* HfZrO4 [P-1], Ba substituting for Hf, ordered phase of the alloy: DD-RSH-CAM (remark: this charge state isn't settled) distance from the Ba atom to its nearest neighbour, O (charge -2) 2.33 Å, displacement of the Ba atom from the lattice site (charge -2) 0.23 Å